Calculated properties

a rearranged form of bare C54-TiSi2(001), after adsorbing 23.0 H per nm², 1.57 nm² cell; r2SCAN+rVV10 (remark: a rebuilt layer, which a real surface needn't reach; from a provisional projection); average ICOHP per intact back bond to Si or Ti prior to modification, for surface Ti subsequently coordinated by 1 added H -1.60 eV; average ICOHP of intact back bonds to Si and Ti after modification, for surface Ti bonded to 1 added H -1.57 eV